PdTi5 [#123] by LAK -> N(E) within ~0.2 eV of EF 1.054 states/eV per atom
A15 IrTi3, +1% uniaxial deformation along [001] by HSE -> N(E) within ~0.2 eV of EF 0.789 states/eV per atom, energy relative to the unstrained structure -0.527 meV atom⁻¹, applied uniaxial stress (σ > 0 for tension) -0.769 GPa
Ti2ZrC3 [#71], shear strain of +2.4% between the [100] and [001] directions by r²SCAN -> N(E) within ~0.2 eV of EF 0.133 states/eV per atom, energy relative to the unstrained structure 3.724 meV atom⁻¹, shear component of the stress tensor 4.469 GPa
TiPd7 [Fm-3m], at 3 GPa by GGA-PBEsol -> N(E) within ~0.2 eV of EF 1.079 states/eV per atom, shear modulus (VRH average) 78.17 GPa, E_Hill 209.8 GPa, elastic stiffness constant C11 279.8 GPa, elastic stiffness constant C12 192.2 GPa, elastic stiffness constant C44 115.2 GPa
RhSc2Mg [#123], cell parameters taken from MgSc2Co by r²SCAN -> N(E) within ~0.2 eV of EF 0.686 states/eV per atom
InCu3O6 [#65] by PBEsol+D3(BJ) (remark: doubtful: the smearing may have much effect on the result) -> N(E) within ~0.2 eV of EF 0.726 states/eV per atom, maximum spin magnetic moment on a single atom 0.000 μB
Ni2Pd4Ge3 [Amm2] by optB88-vdW -> N(E) within ~0.2 eV of EF 0.328 states/eV per atom
InCuPd4 [#216] by LDA -> N(E) within ~0.2 eV of EF 0.588 states/eV per atom
Fe3Ni5 [P4/mmm], at 3 GPa by GGA-PBEsol -> N(E) within ~0.2 eV of EF 0.785 states/eV per atom, spin polarization ratio near the Fermi energy -41.25 %, maximum spin magnetic moment on a single atom 2.503 μB
Ru8W [#139] by HSE12s -> N(E) within ~0.2 eV of EF 0.861 states/eV per atom
zinc nitride (Zn3N2) [#69], -3.6% [001] uniaxial strain, lateral dimensions fixed by GGA-PBEsol (remark: doubtful: it relaxed to a cell whose proportions differ from the given one's by over 8%) -> N(E) within ~0.2 eV of EF 0.079 states/eV per atom, energy relative to the unstrained structure 16.38 meV atom⁻¹, applied uniaxial stress (σ > 0 for tension) -13.01 GPa
Cr3TiC2N2 [#12] by r²SCAN -> N(E) within ~0.2 eV of EF 0.398 states/eV per atom
chrome carbide (Cr3C2) [#63], biaxially strained by +1% in the (001) plane by r²SCAN -> N(E) within ~0.2 eV of EF 0.690 states/eV per atom, energy relative to the unstrained structure 3.003 meV atom⁻¹, average in-plane stress (tensile positive) 5.584 GPa
Mo2NbS4 [#12] by SCAN -> N(E) within ~0.2 eV of EF 0.347 states/eV per atom
CdPbTe2 [P4/mmm] by SG4 -> N(E) within ~0.2 eV of EF 0.247 states/eV per atom, avg. Fermi velocity vF 5.159 10⁵ m/s, shear modulus (VRH average) 22.57 GPa, E_Hill 58.83 GPa, elastic stiffness constant C11 80.95 GPa, elastic stiffness constant C12 52.84 GPa
VNb4C4 [#87], cell parameters taken from Nb4ZrC4 by GGA-PBEsol -> N(E) within ~0.2 eV of EF 0.505 states/eV per atom, spin polarization ratio near the Fermi energy -5.87 %, maximum spin magnetic moment on a single atom 0.743 μB